Simulation summary

[a collision-limit estimate on PBE0-D3(BJ) with Lindemann falloff] the gas-phase reaction WOBr2 → WBr2 + O (remark: not checked against measurements; a ground state's spin is unsure): log10 of the upper-bound first-order rate constant (s⁻¹) at 300 °C under 100 Pa of N2 = -50.1
[r²SCAN] amorphous In-Ga-Zn oxide (In:Ga:Zn = 1:3:2), Ga atom (bonded to 4 O; 3.81 Å from the defect) at an O vacancy (charge 0; the missing O was bonded to 2 In, 1 Ga and 1 Zn; nearest metals In at 1.8 Å, In at 1.9 Å, Ga at 2.2 Å, Zn at 2.5 Å and Ga at 3.6 Å) (remark: not checked against measurements; a learned potential made the glass; with the core hole its sign may differ): initial-state Ga 1s core-level shift (CLS) from the mean Ga binding energy in the defect-free film = 0.04 eV, defect-induced initial-state shift in the Ga 1s binding energy of the same atom = 0.12 eV
[HSE06] GaN, substitutional arsenic on the nitrogen site, charge +1, spin 1/2, about C1 symmetry, nucleus: Ga with 3 N at 1.92 to 1.93 Å and 1 As at 2.28 Å, 2.28 Å from the atom with the most spin: ⁶⁹Ga quadrupolar coupling constant CQ = 16.2 MHz, quadrupole asymmetry parameter = 0.35, integrated spin magnetization in the atom's Voronoi volume = 0.004 electrons, PAW-sphere s spin population of the atom = -0.003 electrons, integrated p spin density inside the atomic PAW sphere = -0.003 electrons, d-orbital spin population in the atom's PAW sphere = 0.005 electrons
[binary-encounter-Bethe (BEB) theory on Hartree-Fock orbitals with an ωB97M-V threshold] gaseous GeMe3I, name: iodotrimethylgermane (remark: not checked against measurements): total electron-impact ionization cross section Q_ion(10 eV) = 0.551 Å², total electron-impact ionization cross section Q_ion(12 eV) = 1.74 Å², total electron-impact ionization cross section Q_ion(15 eV) = 4.02 Å², total electron-impact ionization cross section Q_ion(20 eV) = 8.23 Å², total electron-impact ionization cross section Q_ion(30 eV) = 13.6 Å², total electron-impact ionization cross section Q_ion(50 eV) = 17.4 Å²
[LDA] wurtzite GaN alloyed with La at 8.33% of the cation sites, (0001) film, equibiaxial strain -3%, one SQS realization, cell contents Ga44La4N48 (remark: the same calculation in HSE06 missed its lab check): theoretical bandgap energy (counting any defect levels) = 1.7 eV
[rev-vdW-DF2] atomic F on the Si-terminated CoSi2(111) surface, the most weakly bound atom of an adsorbed layer of 10.1 F atoms/nm² (5 per cell), with the others left on the surface, most stable site: max. host atom displacement (combined effect of all F in the cell) = 1.05 Å, energy cost of the host-lattice distortion caused by all F atoms in the cell together = 1.53 eV
[transition-state theory on HSE06-D3(BJ)//r²SCAN+rVV10 with a ωB97M-V cluster correction] α-cristobalite SiO2(101) surface with a coverage of 4.9 F/nm², etch step (*O)2SiF2 + HCl(g) → (*O)SiClF2 + *OH (HCl breaking the Si-O back bond; once the site has reacted with 1 HF), 1.63 nm² surface cell (remark: r2SCAN+rVV10 missed its lab check on barriers): base-10 logarithm of the reaction rate in s⁻¹ per unoccupied site, starting from the gaseous reactant at 1 Torr and 25 °C = -21.0, base-10 logarithm of the reaction rate in s⁻¹ per unoccupied site, starting from the gaseous reactant at 1 Torr and 250 °C = -11.0, base-10 logarithm of the reaction rate in s⁻¹ per unoccupied site, starting from the gaseous reactant at 1 Torr and 600 °C = -5.6, log10 of the rate constant in s⁻¹ for passage from the adsorbed state through the TS at 25 °C = -15.1, log10 of the rate constant in s⁻¹ for passage from the adsorbed state through the TS at 250 °C = -4.1
[r²SCAN with semicore states] non-crystalline InGaZnO4 formed by cooling at 270 kelvin per picosecond, In atom (bonded to 6 O at 2.08 to 2.45 Å), non-defective cell, melt-quench realization 5 (remark: such values missed their lab check, which had only other elements; a learned potential made the glass): C_Q(¹¹⁵In) = -282 MHz
[HSE06 ΔSCF] SiO2-on-Si3N4 structure, O atom (bonded to 2 Si at 1.61 to 1.67 Å with an angle of 125°; 2.3 Å from the defect's centre; 0.8 Å into the amorphous Si3N4 from the interface) at a Si dangling bond (backed by two N and one O) with added Cl (charge 0; 0.1 Å into the amorphous SiO2 from the interface) in a stack (remark: atoms' shifts narrowly missed their lab check; one small model of the interface; includes this model's interface dipole): O 1s core-electron binding energy shift (ΔCEBE), zeroed at the interior average of the amorphous SiO2 film without the defect = -0.30 eV
[r²SCAN with spin–orbit coupling] SnCdLi2 (space group Fm-3m, no. 225), r²SCAN geometry (remark: the lattice has imaginary phonons at 295 K in one or more functionals): ⟨vF⟩ = 10.9 ×10⁵ m/s
[DLPNO-CCSD(T)/CBS//B3LYP-D4 plus ωB97M-V/SMD solvation with no outer waters] ligand exchange reaction [Ga(H2O)6]³⁺ + NO3⁻ → [Ga(NO3)(H2O)5]²⁺ + H2O in water, ligand, in any protonation state: nitrate (remark: the same calculation in ωB97M-V/SMD missed its lab check; the method's mean absolute error on like measurements is 9.5 log units): log K for binding at 25 °C = 4.3
[PBEsol] monoclinic P21/c HfO2, polar-phase (101) in-plane lattice, ε∥ = +2%, this phase in its lowest-energy epitaxial orientation (remark: not checked against measurements): theoretical bandgap energy = 4.3 eV